{"compound": "(N2H5)(H2PO4)", "space_group": "P212121", "method": "r2SCAN + SOC", "valence spin splitting [meV]": 2, "conduction spin splitting [meV]": 0.00}
{"compound": "C32H22F10N2O6", "space_group": "P-1", "method": "r2SCAN + SOC", "valence spin splitting [meV]": 0.00, "valence spin splitting coefficient α [eV Å]": 0.00, "conduction spin splitting [meV]": 0.00, "conduction spin splitting coefficient α [eV Å]": 0.00}
{"compound": "La2Sb2O7", "space_group": "P1", "method": "r2SCAN + SOC", "valence spin splitting [meV]": 6, "valence spin splitting coefficient α [eV Å]": 0.06, "conduction spin splitting [meV]": 0.00, "conduction spin splitting coefficient α [eV Å]": 0.10}
{"compound": "Na2BiScS4", "space_group": "P2/m", "method": "r2SCAN + SOC", "valence spin splitting [meV]": 0.00, "valence spin splitting coefficient α [eV Å]": 0.00, "conduction spin splitting [meV]": 0.00, "conduction spin splitting coefficient α [eV Å]": 0.00}